Simulation summary

compound  case  theory  remark  segregation energy from the film's middle (negative if favorable) [eV per Gd]
freestanding (001)-oriented monoclinic Hf₀.₅Zr₀.₅O₂ (P21/c) thin film with a thickness of 6 cation layers  Hf and Zr alternating by plane, 2×1 in-plane cell, bare surfaces, substitutional Gd on Hf (2) and O vacancies (1) per 53 Å² cell, dopants in the outermost cation layer at the face with the lower undoped vacuum level  r²SCAN+rVV10  this method missed its lab check  -0.761